Computed values

Q: What does r²SCAN+rVV10 give for the band of the bend of CH bonded to two C and Zr (the 6th highest in wavenumber of 6 such; 3 modes per cell) at the reacting site after the step O-SiMe3* + ZrCp(NMe2)3 → O-Zr(C5H5)(NMe2)2* + SiMe3(NMe2) (earlier: SiMe3(NMe2) binds at O-H and loses NMe2 as HNMe2) on α-cristobalite SiO2(101) slab bearing 4.9 single silanols (≡Si-OH) per square nanometer of surface (cell area 1.6 nm²) (remark: such values missed their lab check in r2SCAN+rVV10; the product may have lower forms)?
A: The harmonic wavenumber (intensity-weighted mean) is 810 cm-1 and the harmonic wavenumber with D in place of H is 629 cm-1.

Task: estimate the r²SCAN+rVV10 result for the band of the Hf-O stretch of O bonded to Hf and Mo (mixed with the skeletal bend at Mo bonded to Cl, N and four O; the lower in wavenumber of 2 such; one mode per cell) at the reacting site after the step N-H* + MoO2Cl2 → N-MoO2Cl* + HCl on aminated monoclinic HfO2(001) with 3.8 bridging NH2 and 3.8 bridging OH per nm² (cell area 1.1 nm²) (remark: such values missed their lab check in r2SCAN+rVV10; the product may have lower forms; less sure, as it couples to atoms that were held).
Answer: harmonic wavenumber 399 cm-1 and harmonic wavenumber with D in place of H 394 cm-1

Task: estimate the DFT-PBEsol result for the band of the bend of NH bonded to three Al (the higher in wavenumber of 2 such; one mode per cell) at the reacting site before the step O-H* + HfCl4 → O-HfCl3* + HCl on AlN(10-10), with one OH on each top Al and one H on each top N (0.9 nm² cell).
Answer: harmonic wavenumber 978 cm-1

Q: What does r²SCAN+rVV10 give for a gain peak (mostly the antisymmetric deformation of CH3 bonded to N; the higher in wavenumber of 2 such) in the infrared difference spectrum (after less before, reacting groups only, field normal to the surface, 20 cm-1 line width) of the step Hf(NMe2)4 → Hf(NMe2)3* + NMe2* on bare (10-10) facet of GaN (cell area 1.0 nm²) (remark: the product may have lower forms)?
A: The harmonic wavenumber is 1509 cm-1.

Q: What does r²SCAN+rVV10 give for the band of the antisymmetric C-H stretch of CH3 bonded to N (the lower in wavenumber of 2 such; 9 modes per cell) at the reacting site after the step O-H* + Hf(NMe2)4 → O-Hf(NMe2)3* + HNMe2 on β-phase Si3N4 (0001) surface with areal densities of 6.0 OH/nm² and 6.0 NH/nm² (cell area 1.5 nm²) (remark: such values missed their lab check in r2SCAN+rVV10; the product may have lower forms)?
A: The harmonic wavenumber (intensity-weighted mean) is 3010 cm-1, the anharmonic wavenumber (Morse estimate) is 2879 cm-1 and the harmonic wavenumber with D in place of H is 2229 cm-1.

Q: What does rev-vdW-DF2 give for the band of the Si-Cl stretch of Cl bonded to Si (mixed with the symmetric Mo-Si stretch of Si bonded to Cl and three Mo; one mode per cell) at the reacting site before the step SiH2Cl* → SiH2* + Cl* (earlier: SiH2Cl2 dissociates at its bond to Cl) on bare Mo(110) (1.1 nm² cell) (remark: such values missed their lab check in r2SCAN+rVV10)?
A: The harmonic wavenumber is 562 cm-1.

Task: estimate the HSE06 at r²SCAN's lattice result for the N-Zr pair (NO–ZrAl) in alpha-aluminium oxide (R-3c) (charge 0, C1 symmetry, local vibrational mode: the only one, mainly a stretch of Zr-N) (remark: its lab check passed, but had no case like this).
Answer: harmonic wavenumber 978 cm-1

Task: estimate the r²SCAN+rVV10 result for the band of the O-H stretch of OH bonded to two La (one mode per cell) at the reacting site after the step O-H* + HfCl4 → O-HfCl3* + HCl on hydroxylated hexagonal La2O3(0001) with 10.0 × 10¹⁴ OH per cm² (cell area 1.2 nm²) (remark: such values missed their lab check in r2SCAN+rVV10; one of several forms of this termination; the product may have lower forms).
Answer: harmonic wavenumber 3818 cm-1, anharmonic wavenumber (Morse estimate) 3631 cm-1 and harmonic wavenumber with D in place of H 2780 cm-1

Q: What does HSE06 at r²SCAN's lattice give for the Si-vacancy pair (SiZr–VZr) in monoclinic zirconium oxide (P2_1/c) (charge -4, C1 symmetry, local vibrational mode: the 3rd highest of 3, mainly a stretch of O-Si) (remark: its lab check passed, but had no case like this)?
A: The harmonic wavenumber is 880 cm-1.

Task: estimate the DFT (r2SCAN) result for the Al-B pair (AlSi–BC) in 4H-carborundum (4H polytype, charge +4, C3v symmetry, local vibrational mode: the 2nd highest of 2, mostly of atoms other than the defect's B, in a phonon gap) (remark: its lab check passed, but had no case like this).
Answer: harmonic wavenumber 672 cm-1

Task: estimate the DFT-PBEsol result for the band of the O-H stretch of weakly hydrogen-bonded OH bonded to three Mg (2 modes per cell) at the reacting site after the step O-H* + Hf(NMe2)4 → O-Hf(NMe2)3* + HNMe2 on hydroxylated MgO(111) with 13.1 bridging OH groups per nm² (cell area 0.9 nm²) (remark: such values missed their lab check in r2SCAN+rVV10; the product may have lower forms).
Answer: harmonic wavenumber (intensity-weighted mean) 3766 cm-1

Task: estimate the r²SCAN+rVV10 result for the band of the umbrella of CH3 bonded to Si (3 modes per cell) at the reacting site before the step Cl* + SiMe3* → SiMe3Cl (earlier: SiMe3Cl dissociates at its bond to Cl) on bare Ir(111) (1.0 nm² cell) (remark: such values missed their lab check in r2SCAN+rVV10).
Answer: harmonic wavenumber (intensity-weighted mean) 1255 cm-1 and harmonic wavenumber with D in place of H 981 cm-1

Q: What does r²SCAN+rVV10 give for the band of the bend of SiH bonded to two Si and Sn (the lower in wavenumber of 2 such; one mode per cell) at the reacting site after the step H* + H* → H2(g) (at neighbouring atoms of two dimers in one row (Si-H and Sn-H)) on H:Si(001)-2×1 (cell area 2.4 nm²) (remark: the product may have lower forms)?
A: The harmonic wavenumber is 584 cm-1 and the harmonic wavenumber with D in place of H is 428 cm-1.

Task: estimate the rev-vdW-DF2 result for the band of the bend of OH bonded to two Zn (the higher in wavenumber of 2 such; one mode per cell) at the reacting site after the step O-H* + O-WF5* → (O)2WF4* + HF (earlier: WF6 binds at O-H and loses F as HF) on amorphous InGaZnO4 with 6.9 OH per nm² (1.2 nm² cell) (remark: such values missed their lab check in r2SCAN+rVV10; one small patch, and a learned potential made the glass; the product may have lower forms).
Answer: harmonic wavenumber 934 cm-1

Task: estimate the DFT (r2SCAN) result for the F-Si pair (FO–SiY) in cubic yttrium(III) oxide (Ia-3) (charge -1, C1 symmetry, local vibrational mode: the 2nd highest of 2, mainly a stretch of O-Si) (remark: its lab check passed, but had no case like this).
Answer: harmonic wavenumber 722 cm-1, harmonic wavenumber (³⁰Si in place of ²⁸Si at the defect's Si) 716 cm-1 and harmonic wavenumber (¹⁸O in place of ¹⁶O at an O 1.72 Å from the defect's Si) 697 cm-1

Task: estimate the rev-vdW-DF2 result for the band of the rock of CH3 bonded to Ga (the lower in wavenumber of 2 such; 3 modes per cell) at the reacting site after the step GaMe3 → GaMe2* + Me* on clean Ru(0001) surface (cell area 1.0 nm²) (remark: such values missed their lab check in r2SCAN+rVV10; the product may have lower forms).
Answer: harmonic wavenumber (intensity-weighted mean) 651 cm-1

Task: estimate the HSE06 at r²SCAN's lattice result for F on Te's site next to a vacancy of Cd in zinc-blende CdTe (F-43m) (charge +1, Cs symmetry, local vibrational mode: the 2nd highest of 2 found about its light atoms) (remark: the structure may be metastable in r2SCAN).
Answer: harmonic wavenumber (64-site cell, one k-point) 203 cm-1

Q: What does r²SCAN+rVV10 give for the band of the Mo-O stretch of O bonded to Mo and W (mixed with the W-O stretch of O bonded to Mo and W; one mode per cell) at the reacting site after the step MoO2Cl2 → MoOCl2* + O* on clean W(110) surface (cell area 1.1 nm²) (remark: such values missed their lab check in r2SCAN+rVV10; the product may have lower forms)?
A: The harmonic wavenumber is 627 cm-1.

Task: estimate the DFT (r2SCAN) result for H at an interstitial site (H_i) in zinc-blende ZnS (charge +1, C3v symmetry, further mode above the host's phonon bands: the 2nd highest of 2, largest on an S with 4 Zn as neighbours).
Answer: harmonic wavenumber 370 cm-1

Q: What does DFT (r2SCAN) give for the Li-H pair (Li_Ga–H_i) in β-gallia (C2/m) (charge 0, at a 4-fold site of Ga, C1 symmetry, local vibrational mode: the highest of 2, mainly a stretch of O-H) (remark: a nearby empty level may soften the modes too much)?
A: The harmonic wavenumber is 3661 cm-1, the harmonic wavenumber (D in place of the defect's H) is 2664 cm-1 and the harmonic wavenumber (¹⁸O in place of ¹⁶O at an O 0.97 Å from the defect's H) is 3650 cm-1.

Task: estimate the DFT (r2SCAN) result for the Sb-F pair (Sb_Si–F_i) in zinc-blende SiGe (an ordered alloy, charge 0, Cs symmetry, local vibrational mode: the 5th highest of 5 found about its light atoms, in a phonon gap) (remark: its lab check passed, but had no case like this; the defect has a further local mode, which wasn't calculated).
Answer: harmonic wavenumber 257 cm-1

Q: What does PBEsol at r²SCAN's lattice give for the Al-N pair (AlIn–NO) in c-indium sesquioxide (charge +2, C1 symmetry, local vibrational mode: the highest of 3 found about its light atoms, mainly a stretch of O-N) (remark: its lab check passed, but had no case like this)?
A: The harmonic wavenumber is 1054 cm-1.

Task: estimate the HSE06 at r²SCAN's lattice result for Be on Ga's site next to Te on Sb's site in zinc-blende GaSb (F-43m) (charge 0, C3v symmetry, local vibrational mode: the 2nd highest of 2).
Answer: harmonic wavenumber (64-site cell, one k-point) 365 cm-1